DFT results

| compound | symmetry | case | functional | E(compound) − E(competing-phase mixture) in DFT-LDA [meV atom⁻¹] |
|---|---|---|---|---|
| PtTl2 | I4/mcm | compare: mixture | LDA against the same mixture relaxed again | 5 |
| Ag4Cd3Sn | Pmma | compare: mixture | LDA against the same mixture relaxed again | 35 |
| Ti₂Ni₃Si | P6₃/mmc | compare: mixture | LDA against the same mixture relaxed again | 30 |